DFT results

Crystal & Case & Method & Remark & Final-state energy relative to the isolated neutral dangling bond, gas-phase H$_{2}$ and a hole at the Si VBM [eV] \\
\hline
Si DB backed by three Si atoms near the Si(001)/HfO$_{2}$ interface & 0.6 Å into the Si from interface 1, the upper (001) face of Si against HfO2, total charge +1, reaction: among the atoms of Si-H + H on an anion, a step that breaks Si-H and O-H and forms Si-H and O-H & HISS & one path at one site in one model; the end differs between HSE06 and r2SCAN; the same calculation in HSE06 missed its lab check & -1.69 \\
Si2N• center near the Si$_{3}$N$_{4}$/Si(001) interface & 0.0 Å into the Si from interface 2, total charge +1, reaction: among the atoms of N-H + H in a bond of the channel, a step that breaks Si-H and Si-H and forms Si-Si and N-H & DFT-r2SCAN & one path at one site in one model; the same calculation in HSE06 missed its lab check & -3.17 \\